With r2SCAN+rVV10, we obtain for rhombohedral B₂SeS (R3m, no. 160) a mass per unit volume of 3.68 g/cm^3, an E_hull (compound itself excluded from the hull) of 38 meV/atom and an atomization energy per atom of 4.92 eV per atom.
Calculations on tetragonal Hg₂ZnBeS₄ (I4̄, no. 82) with DFT-r2SCAN yield a mass per unit volume of 6.02 g/cm^3, an E_hull (compound itself excluded from the hull) of 35 meV/atom and an atomization energy per atom of 2.89 eV per atom.
Calculations on monoclinic CuFeMo₂O₈ (C2/c, no. 15) with DFT-HSE06 yield a largest local moment of 4.02 μB, a μ_0M of 0.00 T and an energetic preference for ferromagnetism over the lowest-lying alternative ordering of -2 meV per magnetic atom.
Calculations on tetragonal CsBa₃(CN₂)(N₃)F₄ (P4̄2₁m, no. 113) with r2SCAN+rVV10 yield a computed energy gap of 3.20 eV.
With DFT-r2SCAN, we obtain for monoclinic Gd₄GaTe₃ (P2/c, no. 13) an elastic shear modulus of 34 GPa and a modulus of elasticity in tension of 86 GPa.
With DFT-r2SCAN, we obtain for Ti2TaC2As2 (P-3m1) an incompressibility of 186 GPa.
Calculations on rhombohedral KGdO₂ (R3̄m, no. 166) with PBEsol, at the ground state's structure yield an estimated depth of the Ce³⁺ 5d level below the conduction band edge of 0.38 eV.
Calculations on hexagonal Nb₂InN (P6₃/mmc, no. 194) with DFT-r2SCAN yield an elastic shear modulus of 74 GPa and a modulus of elasticity in tension of 193 GPa.